Simulation summary

MACE-MPA-0 (machine-learned potential) gives Fe7ScZr (space group Cm) a Hill-averaged shear modulus GH of 53.06 GPa, a polycrystalline Young's modulus (Hill) of 141.4 GPa, a VRH Poisson's ratio of 0.333, a polycrystalline longitudinal sound velocity of 5.497 km/s, a polycrystalline transverse sound velocity of 2.753 km/s and a Debye temperature from elastic constants of 382.5 K.
PET-OMat-S (machine-learned potential) predicts that AlCuCo2 (space group P4/mmm) (on the lattice of Ru2CuAl) has a Hill-averaged shear modulus GH of 37.31 GPa, a polycrystalline Young's modulus (Hill) of 96.93 GPa, an elastic constant C11 of 171.6 GPa, an elastic constant C12 of -3.50 GPa, an elastic constant C13 of 73.51 GPa and an elastic constant C33 of 93.19 GPa.
MACE-MPA-0+D3(BJ) (machine-learned potential) predicts that TlYB2O6 (space group R-3) has a Hill-averaged shear modulus GH of 46.64 GPa, a polycrystalline Young's modulus (Hill) of 124.8 GPa, an elastic constant C11 of 230.4 GPa, an elastic constant C12 of 113.0 GPa, an elastic constant C13 of 93.28 GPa and an elastic constant C33 of 142.7 GPa.
r2SCAN predicts that half-Heusler PdTiGe has a Hill-averaged shear modulus GH of 55.13 GPa, a polycrystalline Young's modulus (Hill) of 147.2 GPa, a ΔE relative to Pnma of 64.96 meV/atom, a VRH Poisson's ratio of 0.335 and a polycrystalline longitudinal sound velocity of 5.531 km/s.
PBEsol gives InKSe (space group Cmcm) a Hill-averaged shear modulus GH of 13.46 GPa, a polycrystalline Young's modulus (Hill) of 34.38 GPa, a VRH Poisson's ratio of 0.277, a polycrystalline longitudinal sound velocity of 3.230 km/s, a polycrystalline transverse sound velocity of 1.794 km/s and a Debye temperature from elastic constants of 189.7 K.
PET-OMat-S (machine-learned potential) gives Ag4Au5Pd (space group Cmmm) a Hill-averaged shear modulus GH of 24.36 GPa, a polycrystalline Young's modulus (Hill) of 68.32 GPa, a VRH Poisson's ratio of 0.402, a polycrystalline longitudinal sound velocity of 3.211 km/s, a polycrystalline transverse sound velocity of 1.299 km/s and a Debye temperature from elastic constants of 168.7 K.
PET-OMat-S (machine-learned potential) gives CdAsP (space group C2) a Hill-averaged shear modulus GH of 20.28 GPa, a polycrystalline Young's modulus (Hill) of 51.35 GPa, a VRH Poisson's ratio of 0.266, a polycrystalline longitudinal sound velocity of 3.615 km/s, a polycrystalline transverse sound velocity of 2.042 km/s and a Debye temperature from elastic constants of 231.7 K.
PET-MAD-S 1.6+D3(BJ) (machine-learned potential) gives IAtCl2 (space group P-1) a Hill-averaged shear modulus GH of 6.02 GPa, a polycrystalline Young's modulus (Hill) of 15.22 GPa and a VRH Poisson's ratio of 0.264.
PET-OMat-S (machine-learned potential) predicts that CuAg2Co2 (space group I4mm) has a Hill-averaged shear modulus GH of 35.94 GPa, a polycrystalline Young's modulus (Hill) of 97.97 GPa, an elastic constant C11 of 167.5 GPa, an elastic constant C12 of 72.98 GPa, an elastic constant C13 of 113.9 GPa and an elastic constant C33 of 138.1 GPa.
EAM (force field) gives Mo8Ni2Ta (space group C2/m) a Hill-averaged shear modulus GH of 97.57 GPa, a polycrystalline Young's modulus (Hill) of 252.0 GPa, a VRH Poisson's ratio of 0.292, a polycrystalline longitudinal sound velocity of 5.606 km/s, a polycrystalline transverse sound velocity of 3.041 km/s and a Debye temperature from elastic constants of 407.4 K.
PET-MAD-S 1.6 (machine-learned potential) predicts that Cu6Ta7 (space group R-3m) has a Hill-averaged shear modulus GH of 81.96 GPa, a polycrystalline Young's modulus (Hill) of 211.7 GPa, an elastic constant C11 of 295.3 GPa, an elastic constant C12 of 137.6 GPa, an elastic constant C13 of 93.25 GPa and an elastic constant C33 of 287.7 GPa.
r2SCAN predicts that SnCd2O4 (space group Pbam) has a Hill-averaged shear modulus GH of 52.63 GPa, a polycrystalline Young's modulus (Hill) of 141.9 GPa, a VRH Poisson's ratio of 0.348, a polycrystalline longitudinal sound velocity of 5.475 km/s and a polycrystalline transverse sound velocity of 2.640 km/s.
SevenNet-l3i5 (machine-learned potential) gives IrW5 (space group Cmmm) a Hill-averaged shear modulus GH of 85.29 GPa, a polycrystalline Young's modulus (Hill) of 234.5 GPa, a VRH Poisson's ratio of 0.375, a polycrystalline longitudinal sound velocity of 4.717 km/s, a polycrystalline transverse sound velocity of 2.110 km/s and a Debye temperature from elastic constants of 280.9 K.
r2SCAN predicts that ZnHgCdTe3 (space group P3m1) has a Hill-averaged shear modulus GH of 16.46 GPa, a polycrystalline Young's modulus (Hill) of 43.77 GPa, an elastic constant C11 of 67.00 GPa, an elastic constant C12 of 30.44 GPa and an elastic constant C13 of 28.13 GPa.
PBEsol predicts that SnMg2Cs4Si (space group Amm2) has a Hill-averaged shear modulus GH of 5.45 GPa, a polycrystalline Young's modulus (Hill) of 14.25 GPa, a VRH Poisson's ratio of 0.307, a polycrystalline longitudinal sound velocity of 2.359 km/s and a polycrystalline transverse sound velocity of 1.245 km/s.
PET-OMat-S (machine-learned potential) gives PdZrSi3 (space group P2/m) a Hill-averaged shear modulus GH of 59.42 GPa, a polycrystalline Young's modulus (Hill) of 155.1 GPa, a VRH Poisson's ratio of 0.305, a polycrystalline longitudinal sound velocity of 6.140 km/s, a polycrystalline transverse sound velocity of 3.251 km/s and a Debye temperature from elastic constants of 423.7 K.
r2SCAN gives In6P4SbAs (space group C222) a Hill-averaged shear modulus GH of 30.65 GPa, a polycrystalline Young's modulus (Hill) of 78.81 GPa, a VRH Poisson's ratio of 0.286, a Vickers hardness HV from an empirical formula of 4.627 GPa and a polycrystalline longitudinal sound velocity of 4.496 km/s.
PET-OMat-S (machine-learned potential) gives Ni2Cu2TiLa (space group P-3m1) a Hill-averaged shear modulus GH of 12.83 GPa, a polycrystalline Young's modulus (Hill) of 36.80 GPa, an elastic constant C11 of 145.4 GPa, an elastic constant C12 of 131.5 GPa, an elastic constant C13 of 55.34 GPa and an elastic constant C33 of 110.9 GPa.
PET-OMat-S (machine-learned potential) gives RhAuS2 (space group P2/c) a Hill-averaged shear modulus GH of 34.83 GPa, a polycrystalline Young's modulus (Hill) of 93.86 GPa, a VRH Poisson's ratio of 0.347, a polycrystalline longitudinal sound velocity of 4.306 km/s, a polycrystalline transverse sound velocity of 2.082 km/s and a Debye temperature from elastic constants of 262.0 K.
PET-OMat-S (machine-learned potential) gives Al3Ni2Mn (space group P4/mmm) a Hill-averaged shear modulus GH of 73.51 GPa, a polycrystalline Young's modulus (Hill) of 190.2 GPa, an elastic constant C11 of 233.5 GPa, an elastic constant C12 of 104.3 GPa, an elastic constant C13 of 133.9 GPa and an elastic constant C33 of 176.1 GPa.
SevenNet-0 (machine-learned potential) gives PdNi3GeSi3 (space group R3) a Hill-averaged shear modulus GH of 18.13 GPa, a polycrystalline Young's modulus (Hill) of 52.43 GPa, an elastic constant C11 of 192.6 GPa, an elastic constant C12 of 143.8 GPa, an elastic constant C13 of 145.5 GPa and an elastic constant C33 of 193.6 GPa.
PET-MAD-S 1.6 (machine-learned potential) predicts that Sn3Ta5 (space group I4/mcm) has a Hill-averaged shear modulus GH of 73.75 GPa, a polycrystalline Young's modulus (Hill) of 192.2 GPa, an elastic constant C11 of 328.8 GPa, an elastic constant C12 of 121.8 GPa, an elastic constant C13 of 73.91 GPa and an elastic constant C33 of 277.9 GPa.
optPBE-vdW gives PtTiSi (space group P-62m) a Hill-averaged shear modulus GH of 85.79 GPa, a polycrystalline Young's modulus (Hill) of 222.2 GPa, a ΔE relative to Pnma of 40.77 meV/atom, a VRH Poisson's ratio of 0.295, a polycrystalline longitudinal sound velocity of 5.469 km/s and a polycrystalline transverse sound velocity of 2.950 km/s.
PBEsol predicts that Mg3CdS3Te (space group R3m) has a Hill-averaged shear modulus GH of 15.81 GPa, a polycrystalline Young's modulus (Hill) of 43.06 GPa, an elastic constant C11 of 77.84 GPa, an elastic constant C12 of 41.46 GPa and an elastic constant C13 of 36.76 GPa.